DFT results

formula, symmetry, case, theory, result
Zr2S3, C2/m, -0.75% uniaxial strain along [100], BLYP, DOS within ~0.2 eV of E_F 0.491 states/eV per atom
Pd3Ni3Cd2, Pmmm, -, LDA, DOS within ~0.2 eV of E_F 1.144 states/eV per atom; spin polarisation near the Fermi level -45.25 %; maximum spin magnetic moment on a single atom 0.492 μ_B
PbCrF6, I4/mmm, on the lattice of PbMoF6, r2SCAN, DOS within ~0.2 eV of E_F 0.708 states/eV per atom; spin polarisation near the Fermi level 100 %
Ce2GaAl4Si, Amm2, -, PBEsol, "DOS within ~0.2 eV of E_F 1.419 states/eV per atom; Hill shear modulus 51.61 GPa; Young's modulus (Voigt–Reuss–Hill average) 127.8 GPa; ν_H 0.238; speed of sound (longitudinal, polycrystalline) 5.361 km/s; transverse acoustic velocity v_T in polycrystalline form 3.143 km/s"
cubic Laves phase ScCo2, -, in the unit cell of UCo2, OFR2, DOS within ~0.2 eV of E_F 0.906 states/eV per atom; spin polarisation near the Fermi level -32.76 %; maximum spin magnetic moment on a single atom 1.087 μ_B
Ag4Au4Al, Cm, "+2% biaxial strain in the (001) plane, other dimensions held", HSE06, DOS within ~0.2 eV of E_F 0.243 states/eV per atom; strain-induced change in total energy 9.871 meV atom⁻¹; mean in-plane stress (negative in compression) 4.290 GPa
TaNb3AsP3, Cm, "biaxial ε_∥ = -3%, (001) plane", r2SCAN, DOS within ~0.2 eV of E_F 0.122 states/eV per atom; strain-induced change in total energy 31.08 meV atom⁻¹; mean in-plane stress (negative in compression) -10.40 GPa
CdPtSn, F-43m, on the lattice of MgPtSn, r2SCAN+rVV10, DOS within ~0.2 eV of E_F 0.361 states/eV per atom; average Fermi velocity 11.66 10⁵ m/s